Simulation summary

PET-OMAD-S (machine-learned potential) predicts that orthorhombic AuGaSTe (space group No. 24) (lattice fixed to that of AgGaSTe) (remark: without LO-TO splitting) has a top zone-centre optical mode of 296 1/cm. r2SCAN gives Cd2Hg2Se3Te (space group Pm) an average distance from Se to its 4 nearest neighbors of 2.681 Å. r2SCAN+rVV10 predicts that tetragonal KRbS (space group No. 131) has a harmonic average of the effective mass of holes over crystal directions of 2.663 m₀. PBEsol predicts that tetragonal Mg2PtSn (space group No. 123) (remark: without LO-TO splitting) has a top zone-centre optical mode of 275 1/cm.